crystal & theory & remark & d-band centre of top-layer Ir with respect to EF [eV] & d-band centre of top-layer Pt with respect to EF [eV] \\
\hline
Ir(111) with Pt in a quarter of its top layer & r²SCAN+rVV10 & the added element's arrangement is assumed & -2.26 & -2.96 \\